{"compound": "Ti6IrGa", "space_group": "Pm-3", "system": "(111)-oriented surface", "method": "r2SCAN meta-GGA", "surface energy [J/m2]": 2.04}
{"compound": "NaHoCl4", "space_group": "P2/c", "system": "(100)-oriented surface", "method": "r2SCAN+rVV10", "surface energy [J/m2]": 0.29}
{"compound": "MgMn2S4", "space_group": "I41/amd", "system": "(001)-oriented surface", "method": "r2SCAN meta-GGA", "remark": "may be polar", "surface energy [J/m2]": 0.48}
{"compound": "NbRh", "space_group": "P4/mmm", "system": "(110)-oriented surface", "method": "r2SCAN meta-GGA", "surface energy [J/m2]": 2.62}
{"compound": "Mn3CoSi4", "space_group": "R3", "system": "(11-23)-oriented surface", "method": "r2SCAN meta-GGA", "surface energy [J/m2]": 1.82}
{"compound": "BaSr2MgSi2O8", "space_group": "P-3m1", "system": "(11-20) surface", "method": "r2SCAN meta-GGA", "surface energy [J/m2]": 1.07}
{"compound": "Hf5Ge3", "space_group": "P63/mcm", "system": "(10-12)-oriented surface", "method": "DFT (PBEsol)", "surface energy [J/m2]": 1.97}
{"compound": "Be2GeSiN4", "space_group": "I-4", "system": "(112)-oriented surface", "method": "r2SCAN meta-GGA", "remark": "may be polar", "surface energy [J/m2]": 3.11}
{"compound": "tetragonal BaWO4", "system": "(112)-oriented surface", "method": "r2SCAN meta-GGA", "surface energy [J/m2]": 0.53}
{"compound": "CdIn2SnAs4", "space_group": "I-42m", "system": "(110)-oriented surface", "method": "r2SCAN meta-GGA", "surface energy [J/m2]": 0.57}
{"compound": "Fe3Co", "space_group": "P4/mmm", "system": "(212)-oriented surface", "method": "r2SCAN meta-GGA", "surface energy [J/m2]": 2.84}
{"compound": "MgPdTe", "space_group": "F-43m", "system": "(310)-oriented surface", "method": "r2SCAN meta-GGA", "surface energy [J/m2]": 0.72}
{"compound": "Ta6AlSb", "space_group": "Pm-3", "system": "(211)-oriented surface", "method": "DFT (PBEsol)", "surface energy [J/m2]": 2.18}
{"compound": "SrCd2As2", "space_group": "P-3m1", "system": "(20-21)-oriented surface", "method": "r2SCAN+rVV10", "surface energy [J/m2]": 0.74}
{"compound": "CdIn4As4Se", "space_group": "R3m", "system": "(11-20) surface", "method": "r2SCAN+rVV10", "surface energy [J/m2]": 0.65}
{"compound": "NaSCN", "space_group": "Pnma", "system": "(011)-oriented surface", "method": "r2SCAN+rVV10", "surface energy [J/m2]": 0.20}
{"compound": "Rb6Au2Se", "space_group": "R-3m", "system": "(01-15)-oriented surface", "method": "r2SCAN+rVV10", "surface energy [J/m2]": 0.18}
{"compound": "CrB-type TaB", "system": "(010)-oriented surface", "method": "r2SCAN meta-GGA", "surface energy [J/m2]": 3.39}
{"compound": "Hf2Co", "space_group": "I4/mcm", "system": "(332)-oriented surface", "method": "r2SCAN meta-GGA", "surface energy [J/m2]": 2.17}
{"compound": "MnTe", "space_group": "F-43m", "system": "(110) surface", "method": "r2SCAN+rVV10", "surface energy [J/m2]": 0.51}
{"compound": "KCl5", "space_group": "P-1", "system": "(121)-oriented surface", "method": "r2SCAN+rVV10", "surface energy [J/m2]": 0.15}
{"compound": "ThCo2H6", "space_group": "P6/mmm", "system": "(11-22)-oriented surface", "method": "r2SCAN meta-GGA", "surface energy [J/m2]": 1.03}
{"compound": "Cs4KHg3F12", "space_group": "Im-3m", "system": "(310) surface", "method": "r2SCAN meta-GGA", "surface energy [J/m2]": 0.34}
{"compound": "Nb4Fe3", "space_group": "P6/mmm", "system": "(10-12)-oriented surface", "method": "r2SCAN meta-GGA", "surface energy [J/m2]": 2.53}
{"compound": "LaV3O9", "space_group": "P21/m", "system": "(001)-oriented surface", "method": "r2SCAN meta-GGA", "surface energy [J/m2]": 0.41}
{"compound": "Ti2CrRh", "space_group": "P4/mmm", "system": "(110)-oriented surface", "method": "r2SCAN meta-GGA", "surface energy [J/m2]": 2.25}
{"compound": "Ca3MoO6", "space_group": "R-3", "system": "(11-20)-oriented surface", "method": "r2SCAN meta-GGA", "surface energy [J/m2]": 0.95}
{"compound": "LiCa4B3N6", "space_group": "Im-3m", "system": "(321) surface", "method": "r2SCAN meta-GGA", "remark": "may be polar", "surface energy [J/m2]": 1.36}
{"compound": "Hf2Mn3Ge", "space_group": "P63/mmc", "system": "(10-11)-oriented surface", "method": "r2SCAN meta-GGA", "surface energy [J/m2]": 2.07}
{"compound": "CuAsTe", "space_group": "Pnma", "system": "(100) surface", "method": "r2SCAN+rVV10", "surface energy [J/m2]": 0.50}
{"compound": "RbNa2P", "space_group": "Fm-3m", "system": "(111)-oriented surface", "method": "r2SCAN+rVV10", "surface energy [J/m2]": 0.35}
{"compound": "ErPbH", "space_group": "P-6m2", "system": "(11-20) surface", "method": "r2SCAN+rVV10", "surface energy [J/m2]": 1.15}